compound; space group; system; theory; remark; energy of substitution [eV]
K4ZnBi2; C2221; As substituting for Bi, 1 in 8; DFT-HSE06; doubtful: it includes the strain energy of another functional's geometry; -0.18
Al2 In5 Sb7; Imm2; As dopant on a Sb site (As_Sb) (site 3 of 4), 1 in every 14 substituted; DFT-HSE06; doubtful: it includes the strain energy of another functional's geometry; -0.24
Ge1 Nb2; I4/mcm; Zr dopant on a Nb site (Zr_Nb), 1 in every 16 substituted; rev-vdW-DF2; doubtful: it includes the strain energy of another functional's geometry; -0.61
HfTe5 (hafnium pentatelluride); Cmcm; Sn dopant on a Hf site (Sn_Hf), 1 in every 6 substituted; DFT-HSE06; doubtful: it includes the strain energy of another functional's geometry; 4.06
Cu2 Hg1 Se2 Sn1 Te2; C2; Br dopant on a Se site (Br_Se), 1 in every 8 substituted; PET-MAD-S 1.6 (machine-learned potential); -; 0.13
Ga3Al2PAs4; P1; S substituting for As (site 4 of 4), 1 in 12; DFT (LDA); doubtful: it includes the strain energy of another functional's geometry; 0.21
As4 Ni1 Pd1 Sr2; Pm; Ag dopant on a Pd site (Ag_Pd), 1 in every 4 substituted; BLYP; doubtful: it includes the strain energy of another functional's geometry; 0.91
Ba2 Bi1 Ca2 S1 Sb1; I4mm; Se dopant on a S site (Se_S), 1 in every 5 substituted; SevenNet-l3i5 (machine-learned potential); -; 0.67
MgTaPd6; P4/mmm; Mn substituting for Mg, 1 in 4; r2SCAN+rVV10; -; 0.44
MgTi5N6; C2/m; W substituting for Ti (site 3 of 3), 1 in 15; DFT-PBEsol; -; 3.07
Ag2 Ge1 Si1 Te4; Fmm2; Au dopant on a Ge site (Au_Ge), 1 in every 4 substituted; DFT-PBEsol; doubtful; -0.03
Cu1 Ge1 Rh2; Fm-3m; Fe dopant on a Rh site (Fe_Rh), 1 in every 16 substituted; DFT-HSE06; -; 1.07
Pt1 S2 Se2 Ti1; Pm; Sb dopant on a Se site (Sb_Se) (next to 1 Pt and 2 Ti), 1 in every 8 substituted; r2SCAN+rVV10; -; 1.24
O6 Sc3 Zr1; P21/m; Br dopant on an O site (Br_O) (site 2 of 6), 1 in every 24 substituted; BEEF-vdW; doubtful: it includes the strain energy of another functional's geometry; 6.53
D0c Pt3Al; -; Cu dopant on an Al site (Cu_Al), 1 in every 8 substituted; MACE-MPA-0 (machine-learned potential); -; 2.63
Ba1 Sn1 Zn1; P63/mmc; Ga dopant on a Zn site (Ga_Zn), 1 in every 8 substituted; DFT-r2SCAN; -; -0.06